Simulation summary

| compound | symmetry | theory | result |
|---|---|---|---|
| CuB2S4O16 | P-1, #2 | r²SCAN | average Bader charge of Cu 1.40 e; average Bader charge of B 2.46 e; average Bader charge of S 4.08 e; average Bader charge of O -1.41 e |
| In2ZrBr6 | P4/mnc, #128 | r²SCAN+rVV10 | average Bader charge of In 0.79 e; average Bader charge of Zr 2.26 e; average Bader charge of Br -0.64 e |
| La3Rh2PdSn3 | P-62m | r²SCAN | average Bader charge of La 1.41 e; average Bader charge of Rh -1.26 e; average Bader charge of Pd -0.97 e; average Bader charge of Sn -0.25 e |
| ScMgIrZn | F-43m, #216 | r²SCAN | average Bader charge of Sc 1.56 e; average Bader charge of Mg 1.59 e; average Bader charge of Ir -2.48 e; average Bader charge of Zn -0.67 e |
| YIrZn | Cmcm | r²SCAN | average Bader charge of Y 1.68 e; average Bader charge of Ir -1.75 e; average Bader charge of Zn 0.08 e |
| RhAuBi6 | R-3, #148 | r²SCAN+rVV10 | average Bader charge of Rh -0.68 e; average Bader charge of Au -0.66 e; average Bader charge of Bi 0.22 e |
| LaCdNpO6 | P-31c, #163 | r²SCAN | average Bader charge of La 2.28 e; average Bader charge of Cd 1.36 e; average Bader charge of Np 2.92 e; average Bader charge of O -1.09 e |
| Sc2Co12B7 | P-6, #174 | r²SCAN | average Bader charge of Sc 1.66 e; average Bader charge of Co -0.01 e; average Bader charge of B -0.45 e |